Calculated properties

Q: What does r2SCAN give for Sb substituting for Sn in SnPtTe4 in P2/m (1 in 4)?
A: The electronic density of states near the Fermi level (within about 0.4 eV) is 0.382 states/eV per atom.

Q: What does LDA give for the neutral Cu_{Al} defect in Al2CuCo in #123 (32-atom supercell)?
A: The electronic density of states near the Fermi level (within about 0.4 eV) is 0.488 states/eV per atom, the total spin moment ms of the cell is 0.001 μ_B and the maximum local spin moment is 0.001 μ_B.